Calculated properties

Formula	Symmetry	Theory	Result
Ag1 Ba2 F2 O2	I4/mmm, #139	r²SCAN	ε_2^inter(3 eV) 0.53; ε_2^inter(5 eV) 0.71
S4 Se3 Si1 Y8	R3̄m, #166	r²SCAN	silicon electric field gradient (V_zz) -0.05 ×10²¹ V/m²; Si quadrupolar asymmetry parameter η_Q 0.00; selenium electric field gradient (V_zz) -2.29 ×10²¹ V/m²; Se quadrupolar asymmetry parameter η_Q 0.71